Computed values

We ran HSE06 hybrid DFT on orthorhombic InS [Pnnm, orthorhombic] and found that its me* is 0.25 m_e. Experimentally, it has an electron mass of 0.4 m_e (orthorhombic).